When Zr3TiN2 [Amm2] is calculated with HSE06 hybrid DFT, the V/N is 15.0 Å3/atom.